{"formula": "ScPdSn", "sg": "P-62m, no. 189", "xc": "DFT-r2SCAN", "resistivity times mean free path along worst axis [×10⁻¹⁶ Ω m²]": 114}
{"formula": "Ca4BiAs2", "sg": "I-42d", "xc": "r2SCAN+rVV10", "resistivity times mean free path along worst axis [×10⁻¹⁶ Ω m²]": 36.3}
{"formula": "Ti3Nb3B4", "sg": "Amm2, no. 38", "xc": "DFT-r2SCAN", "resistivity times mean free path along worst axis [×10⁻¹⁶ Ω m²]": 13.1, "spin polarisation of current [%]": 9}
{"formula": "α-Ta3P", "xc": "DFT-r2SCAN", "resistivity times mean free path along worst axis [×10⁻¹⁶ Ω m²]": 26.7}
{"formula": "CoIr", "sg": "Pnma, no. 62", "xc": "DFT-r2SCAN", "resistivity times mean free path along worst axis [×10⁻¹⁶ Ω m²]": 9.33, "spin polarisation of current [%]": -35}
{"formula": "Ca3PtAl3Sn2", "sg": "P-62m, no. 189", "xc": "DFT-r2SCAN", "resistivity times mean free path along worst axis [×10⁻¹⁶ Ω m²]": 30.9}
{"formula": "AgBiO(AsO4)", "sg": "C2/c", "xc": "DFT-r2SCAN", "resistivity times mean free path along worst axis [×10⁻¹⁶ Ω m²]": 604}
{"formula": "Nb3WMo", "sg": "C2/m, no. 12", "xc": "DFT-r2SCAN", "resistivity times mean free path along worst axis [×10⁻¹⁶ Ω m²]": 8.62}